Simulation summary

Experimentally, ICl (α, P21/c) has a formation enthalpy of -8.44 kcal/mol (298 K).
Task: estimate the r²SCAN+rVV10 result for ICl (Cmcm).
Answer: formation energy from the elements -0.2 eV per atom

Q: What does r²SCAN+rVV10 give for NiSe6I2 (P-1)?
A: The formation energy from the elements is -0.1 eV per atom.